formula; case; method; remark; result
GaEt3 adsorbed on fluorinated monoclinic HfO2(-111), with 18.3 F per nm²; undissociated, 0.76 molecules/nm²; r2SCAN+rVV10; the surface is metastable, as it has a lower form; "net atoms-in-molecules (Bader) charge on the adsorbate 0.03 e; adsorbate-induced shift of the vacuum level 0.09 eV"
amorphous phase of In-Ga-Zn-O with 4:1:1 cation stoichiometry; "O atom (bonded to 3 In and 1 Ga; 2.99 Å from the defect) at an O vacancy holding one H (charge +1; as H on metal; the missing O was bonded to 3 In and 1 Ga; nearest metals In at 2.2 Å, In at 2.3 Å, Zn at 2.8 Å, In at 2.8 Å and Ga at 3.3 Å)"; r2SCAN meta-GGA; "not checked against measurements; a learned potential made the glass; without the cell's charged background, about 0.2 eV higher per unit of positive charge; with the core hole its sign may differ"; "initial-state O 1s core-level shift (CLS) from the mean O binding energy in the defect-free film 0.87 eV; initial-state O 1s core-level binding energy shift relative to the same atom in the defect-free structure 0.12 eV"